DFT results

2H-MoS2, point defect Cu(Mo); r²SCAN+rVV10; d_min(Cu–S), q = -1: 2.30 Å; off-center displacement of Cu (charge state -1): 0.42 Å